Simulation summary

amorphous In-Ga-Zn oxide (In:Ga:Zn = 5:1:3), O atom (bonded to 4 In and 1 Zn at 2.03 to 2.49 Å), defect-free, quenched sample 6 by r²SCAN (remark: such values missed their lab check; a learned potential made the glass) => quadrupole coupling C_Q of ¹⁷O -2.16 MHz, field-gradient asymmetry η 0.57
a-In-Zn-O (cation ratio In:Zn = 1:1), O atom (neighbours Zn at 1.95 Å (which has 4 O), In at 2.07 Å (5 O), In at 2.14 Å (6 O), In at 2.25 Å (5 O); 2.55 Å from the defect) at an O vacancy (charge 0; the missing O was bonded to 3 In and 1 Zn; nearest metals Zn at 1.6 Å, In at 2.0 Å, In at 2.0 Å, In at 2.9 Å and In at 3.1 Å) by HSE06 on r2SCAN geometries (remark: such values missed their lab check; a learned potential made the glass; the sign means little, as η is near 1) => quadrupole coupling C_Q of ¹⁷O -1.78 MHz, field-gradient asymmetry η 0.93
amorphous In-Ga-Zn oxide (In:Ga:Zn = 3:2:1), O atom (bonded to 3 In and 1 Ga; 3.84 Å from the defect) at an O vacancy holding one H (charge -1; as H on metal; the missing O was bonded to 1 In, 1 Ga and 1 Zn; nearest metals In at 1.7 Å, Ga at 1.8 Å, Ga at 2.7 Å, Ga at 3.1 Å and In at 3.7 Å) by r²SCAN (remark: such values missed their lab check; a learned potential made the glass; metals trap two of the electrons, and in HSE06 such forms are almost never as stable as charge +1; includes a lasting rearrangement of the glass) => quadrupole coupling C_Q of ¹⁷O -2.07 MHz, field-gradient asymmetry η 0.65
a-In-Zn-O (cation ratio In:Zn = 2:1), O atom (bonded to 2 In and 2 Zn; 3.12 Å from the defect) at interstitial H (charge -1; as H on metal; nearest metals Zn at 1.7 Å, In at 2.1 Å, In at 2.2 Å, In at 3.0 Å and In at 3.0 Å) by LAK on r2SCAN geometries (remark: such values missed their lab check; a learned potential made the glass; usually not the lowest form at this charge) => quadrupole coupling C_Q of ¹⁷O -3.09 MHz
glassy Ga2O3, O atom (bonded to 3 Ga; 3.24 Å from the defect) at an O vacancy holding two H (charge +2; as one H on metal and a hydroxyl; the missing O was bonded to 3 Ga; nearest metals Ga at 1.8 Å, Ga at 1.8 Å, Ga at 2.3 Å, Ga at 2.9 Å and Ga at 3.3 Å) by r²SCAN (remark: such values missed their lab check; a learned potential made the glass) => quadrupole coupling C_Q of ¹⁷O 7.30 MHz, field-gradient asymmetry η 0.59
amorphous In-Ga-Zn oxide (In:Ga:Zn = 3:1:1), O atom (bonded to 3 In and 1 Zn; 3.55 Å from the defect) at interstitial H (charge +1; as a hydroxyl; nearest metals Ga at 2.4 Å, Zn at 2.4 Å, Zn at 2.7 Å, In at 3.0 Å and In at 3.2 Å) by r²SCAN (remark: such values missed their lab check; a learned potential made the glass) => quadrupole coupling C_Q of ¹⁷O 3.15 MHz, field-gradient asymmetry η 0.43
amorphous 1:3:2 indium-gallium-zinc oxide, O atom (bonded to 1 In, 2 Ga and 1 Zn; to 2 Ga and 1 Zn without the defect; 2.50 Å from the defect) at an O vacancy holding two H (charge 0; as two H on metals; the missing O was bonded to 2 Ga and 2 Zn; nearest metals Zn at 1.9 Å, Ga at 2.0 Å, Ga at 2.1 Å, Zn at 2.4 Å and Zn at 3.4 Å) by LAK on r2SCAN geometries (remark: such values missed their lab check; a learned potential made the glass) => quadrupole coupling C_Q of ¹⁷O -2.92 MHz
amorphous 2:1:3 indium-gallium-zinc oxide, O atom (bonded to 2 In and 2 Zn at 1.91 to 2.19 Å), quenched sample no. 5, free of defects by r²SCAN (remark: such values missed their lab check; a learned potential made the glass) => quadrupole coupling C_Q of ¹⁷O -2.92 MHz, field-gradient asymmetry η 0.86
a-Ga-Zn-O (cation ratio Ga:Zn = 5:1), O atom (bonded to 3 Ga; to 3 Ga and 1 Zn without the defect; 2.78 Å from the defect) at an O vacancy (charge +2; the missing O was bonded to 3 Ga; nearest metals Ga at 2.0 Å, Ga at 2.1 Å, Ga at 2.7 Å, Ga at 2.7 Å and Zn at 3.2 Å) by r²SCAN (remark: such values missed their lab check; a learned potential made the glass) => quadrupole coupling C_Q of ¹⁷O 4.47 MHz, field-gradient asymmetry η 0.50
amorphous 1:4:1 indium-gallium-zinc oxide, O atom (bonded to 2 Ga and 1 Zn; 3.62 Å from the defect) at interstitial H (charge +1; as a hydroxyl; nearest metals Ga at 2.4 Å, Ga at 2.4 Å, Ga at 2.8 Å, Zn at 3.0 Å and Ga at 3.1 Å) by HSE06 on r2SCAN geometries (remark: such values missed their lab check; a learned potential made the glass) => quadrupole coupling C_Q of ¹⁷O 5.96 MHz
a-Ga-Zn-O (cation ratio Ga:Zn = 1:2), O atom (bonded to 1 Ga and 2 Zn; 4.00 Å from the defect) at interstitial H (charge -1; as H on metal; nearest metals Zn at 1.6 Å, Zn at 1.7 Å, Zn at 2.0 Å, Zn at 2.7 Å and Zn at 3.4 Å) by LAK on r2SCAN geometries (remark: such values missed their lab check; a learned potential made the glass; usually not the lowest form at this charge) => quadrupole coupling C_Q of ¹⁷O 4.21 MHz
amorphous 4:1:1 indium-gallium-zinc oxide, O atom (bonded to 1 In, 1 Ga and 2 Zn; 3.95 Å from the defect) at an O vacancy with one H 3.2 Å away (charge -1; as H on metal; the missing O was bonded to 2 In, 1 Ga and 1 Zn; the metals nearest to the vacant site are Ga at 1.5 Å, In at 1.9 Å, In at 2.1 Å, Ga at 3.7 Å and In at 3.8 Å) by LAK on r2SCAN geometries (remark: such values missed their lab check; a learned potential made the glass; it may ionize in a larger cell; metals trap two of the electrons, and in HSE06 such forms are almost never as stable as charge +1; includes a lasting rearrangement of the glass) => quadrupole coupling C_Q of ¹⁷O -3.02 MHz